Computed values

H at the coherent twin boundary of a Σ3 (111)[1$\bar{1}$0] symmetric tilt bicrystal of fcc Al, solute concentration per unit boundary area: 1.21 nm⁻² / PBEsol (remark: the same calculation in r2SCAN missed its lab check; the solute's site lies off the boundary plane) / segregation energy from its most stable site in bulk Al (negative if bound) (most stable site): -0.05 eV